Computed values

When hexagonal ordered CaMg1.5Zn0.5 [P6_3/mmc] is calculated with DFT-LDA, the density of states within about 0.4 eV of the Fermi level is 0.589 states/eV per atom.
When palladium-site platinum (Pt_{Pd}) (12-fold site) in hexagonal SrPd6Si4 [P-6m2] (1 out of 18) is calculated with HISS, the density of states within about 0.4 eV of the Fermi level is 0.281 states/eV per atom.
We ran r2SCAN meta-GGA on nickel-site copper (Cu_{Ni}) (site 2 of 3) in orthorhombic Y2Ni4ZnAs3 [C222] (1 out of 12) and found that its density of states within about 0.4 eV of the Fermi level is 0.483 states/eV per atom.
When In substituting for Au in Ba2MgAu6Si [R-3m] (1 in 18) is calculated with DFT (PBEsol), the density of states within about 0.4 eV of the Fermi level is 0.429 states/eV per atom.
When trigonal Li2UN2 [P-3m1] is calculated with r2SCAN meta-GGA, the density of states within about 0.4 eV of the Fermi level is 0.397 states/eV per atom, the spin polarisation near the Fermi level is 95.91 % and the largest spin moment on one atom is 1.595 μB.
When monoclinic ordered Sn0.2Ge0.8 [C2/m] is calculated with DFT (PBEsol) (remark: doubtful: it relaxed to a cell whose proportions differ from the given one's by over 8%), the density of states within about 0.4 eV of the Fermi level is 0.161 states/eV per atom.
We ran SG4 on neutral antisite platinum on the copper sublattice (Pt_{Cu}) (site 1 of 6) in monoclinic Pt2Cu3 [Pm] (30 atoms/cell) and found that its density of states within about 0.4 eV of the Fermi level is 0.646 states/eV per atom.
When a neutral S vacancy (site 3 of 4) in TiMo2NbS8 [Imm2] (24-atom cell) is calculated with r2SCAN meta-GGA, the density of states within about 0.4 eV of the Fermi level is 0.287 states/eV per atom, the spin polarisation near the Fermi level is 18.95 %, the net spin moment of the cell is 2.167 μB and the largest spin moment on one atom is 0.409 μB.
When iron-site cadmium (Cd_{Fe}) (next to 8 Fe) in cubic Fe3Ge [Fm-3m] (1 out of 24) is calculated with N12, the density of states within about 0.4 eV of the Fermi level is 1.027 states/eV per atom, the spin polarisation near the Fermi level is -9.34 %, the net spin moment of the cell is 36.63 μB and the largest spin moment on one atom is 2.467 μB.
We ran rMS-RPBEl on arsenic-site silicon (Si_{As}) (site 2 of 4) in rhombohedral Mn4As6S3 [R3m] (1 out of 12) and found that its density of states within about 0.4 eV of the Fermi level is 0.440 states/eV per atom.
We ran r2SCAN meta-GGA on a neutral vacant iron site (Va_{Fe}) in trigonal Sr3Fe2GaO9 [P-3m1] (45 atoms/cell) and found that its density of states within about 0.4 eV of the Fermi level is 0.290 states/eV per atom, its spin polarisation near the Fermi level is -50.85 %, its net spin moment of the cell is 17 μB and its largest spin moment on one atom is 2.457 μB.
When palladium-site platinum (Pt_{Pd}) (next to 8 Au and 4 Pd) in tetragonal Pd3Au4Bi [I4/mmm] (1 out of 15) is calculated with HSE06 hybrid DFT, the density of states within about 0.4 eV of the Fermi level is 0.315 states/eV per atom.
When neutral hydrogen at an interstitial site (H_{i}) in rhombohedral Ti3Hf2C2N3 [R-3m] (40 atoms/cell) is calculated with r²SCAN+SOC, the density of states within about 0.4 eV of the Fermi level is 0.312 states/eV per atom.
When orthorhombic Zr3NbTi2Ge4 [Amm2] is calculated with MS1, the density of states within about 0.4 eV of the Fermi level is 0.734 states/eV per atom.
We ran GAM on indium-site mercury (Hg_{In}) in rhombohedral Ag5In [R3m] (1 out of 4) (remark: doubtful) and found that its density of states within about 0.4 eV of the Fermi level is 0.278 states/eV per atom.
When palladium-site tantalum (Ta_{Pd}) in NiAs-type PdTe (1 out of 16) is calculated with optB88-vdW, the density of states within about 0.4 eV of the Fermi level is 0.579 states/eV per atom.
When niobium-site hafnium (Hf_{Nb}) (4-fold site) in orthorhombic Nb5Si3 [Fmmm] (1 out of 20) is calculated with r²SCAN+SOC, the density of states within about 0.4 eV of the Fermi level is 0.357 states/eV per atom.
When a neutral vacant gold site (Va_{Au}) (5-fold site) in tetragonal Ba2Au3InGa4 [P-4m2] (30 atoms/cell) is calculated with r²SCAN+SOC, the density of states within about 0.4 eV of the Fermi level is 0.473 states/eV per atom.
When Pt3Cu2Al3 [P4mm] is calculated with DFT (PBEsol), the density of states within about 0.4 eV of the Fermi level is 0.372 states/eV per atom.
When monoclinic Ni2ZnSnPb3 [Cm] is calculated with r2SCAN meta-GGA, the density of states within about 0.4 eV of the Fermi level is 0.412 states/eV per atom and the energy of mixing from Ni2ZnSn4 and Ni2ZnPb4 in the R-3m structure is 2.019 meV/atom.
When orthorhombic ScCoH3 [Cmcm] is calculated with HSE06 hybrid DFT, the density of states within about 0.4 eV of the Fermi level is 0.101 states/eV per atom.
We ran DFT (PBEsol) on monoclinic Mo2Sn3Te10 [C2/m] and found that its density of states within about 0.4 eV of the Fermi level is 0.578 states/eV per atom.
We ran r2SCAN meta-GGA on Pt substituting for Pd in Y3Pd2Sn3 [P31m] (1 in 6) and found that its density of states within about 0.4 eV of the Fermi level is 0.464 states/eV per atom.
We ran DFT-LDA on trigonal Co5Pd [P-3m1] and found that its density of states within about 0.4 eV of the Fermi level is 1.108 states/eV per atom, its spin polarisation near the Fermi level is -34.57 % and its largest spin moment on one atom is 1.708 μB.
When rhombohedral Ba6Pt2PdAu [R3] is calculated with HSE06 hybrid DFT, the density of states within about 0.4 eV of the Fermi level is 0.523 states/eV per atom.
We ran TM on molybdenum-site palladium (Pd_{Mo}) in rhombohedral MoB2 (dopant: Pd, 25%) and found that its density of states within about 0.4 eV of the Fermi level is 0.206 states/eV per atom.
When tellurium-site phosphorus (P_{Te}) in tetragonal Cu2NiZnTe4 [I-42m] (1 out of 16) is calculated with r2SCAN meta-GGA, the density of states within about 0.4 eV of the Fermi level is 0.677 states/eV per atom.
When tetragonal TiNb2Mo2Co [I4/mmm] is calculated with optB88-vdW, the density of states within about 0.4 eV of the Fermi level is 0.880 states/eV per atom.
When cobalt-site nickel (Ni_{Co}) in tetragonal CoIn5 [I4/mcm] (1 out of 4) is calculated with DFT-LDA, the density of states within about 0.4 eV of the Fermi level is 0.511 states/eV per atom.
We ran r2SCAN meta-GGA on MgScAu2 [P63/mmc] and found that its density of states within about 0.4 eV of the Fermi level is 0.534 states/eV per atom.
When a neutral vacant tin site (Va_{Sn}) (site 2 of 2) in trigonal TaSn4Se10 [P-3m1] (45 atoms/cell) is calculated with r²SCAN+D3(BJ) (remark: doubtful: the cells may differ in a second way, such as a distortion that only some of them made, so their differences needn't come from the stated change), the density of states within about 0.4 eV of the Fermi level is 0.167 states/eV per atom.
We ran r2SCAN meta-GGA on aluminum-site lead (Pb_{Al}) (site 1 of 2) in tetragonal Ni9Al3C [P4/mmm] (dopant: Pb, 16.7%) (remark: doubtful: the average over energy may be far from the value at the Fermi level itself, and can even change the other way) and found that its density of states within about 0.4 eV of the Fermi level is 0.579 states/eV per atom.